Computed values

HISS predicts that the (10-11) surface of Ag4Sn2Se5 (space group R-3m) (3.6 Å film) has a work function of 6.0 eV. r²SCAN predicts that the (1 1 0) WCo3Al2 surface (space group P4/mmm) (slab thickness = 5.8 Å) has a work function of 4.8 eV. HSE gives the (1 0 0) NbIr2Cu surface (space group I4/mmm) (slab thickness = 3.9 Å) a work function of 5.0 eV. HSEsol predicts that the (100) surface of SrNiGe2 (space group Cmmm) (8.3 Å film) (remark: doubtful: the cells may differ in a second way, such as a distortion that only some of them made, so their differences needn't come from the stated change) has a work function of 3.8 eV. HSE predicts that the (0001) surface of Mg3La (space group P63/mmc) (10.5 Å film) has a work function of 3.3 eV. LDA gives the (1 1 0) Mg2Hf2Ti surface (space group I4/mmm) (slab thickness = 4.2 Å) a work function of 3.2 eV. GGA-PBEsol gives the (1 0 0) RuCo2Cu surface (space group I-4m2) (slab thickness = 3.5 Å) a work function of 4.9 eV. GGA-PBEsol gives the (0 0 1) Zr2ZnC surface (space group Cmcm) (slab thickness = 4.5 Å) a work function of 3.4 eV. GGA-PBEsol predicts that the (110) surface of LiTaIrAl (space group F-43m) (19.4 Å film) has a work function of 3.8 eV. v2-sregTM gives the (0 1 0) ZrNb2C3 surface (space group Immm) (slab thickness = 6.8 Å) a work function of 3.4 eV. r²SCAN predicts that the (0 1 0) ScHfGe4 surface (space group Amm2) (slab thickness = 7.6 Å) has a work function of 4.5 eV. HSE gives the (0 1 0) HfNb2Sn surface (space group P2_1/m) (slab thickness = 3.6 Å) a work function of 3.5 eV.